Simulation summary

crystal; space group; functional; remark; magnetization M [μB/atom]
K7GdO5; P1; r2SCAN; the magnetic order is undecided; 0.5
Ta2SbSe2; R3m; r²SCAN+rVV10; -; 0.0
HfSnO4; Pmmm; r²SCAN+rVV10; -; 0.0
SrAlSi; P-6m2; r2SCAN; -; 0.0
MgZrIr2Sb2; P-4m2; r2SCAN; -; 0.0
Sc2CO; R-3m; r2SCAN; -; 0.0
In3SnBr5; P-1; r²SCAN+rVV10; -; 0.0
LaAgTe2; P3m1; r²SCAN+rVV10; -; 0.0
Sr2RuH6; Fm-3m; r2SCAN; -; 0.0
K2NiF4-type Rb2NiF4; -; r2SCAN; -; 0.0
TmRhSi3; Cmmm; r2SCAN; 4f moments left out; 0.0
GeTe; P63mc; r²SCAN+rVV10; -; 0.0
W4Re2B3; I4/mcm; r2SCAN; -; 0.0
Os3B4; P63/mmc; r2SCAN; -; 0.0
Ni17Ag6Ge3; P-1; r2SCAN; the magnetic order is undecided; 0.3
CsNdTi2O6; P4/mmm; r2SCAN; 4f moments left out; 0.0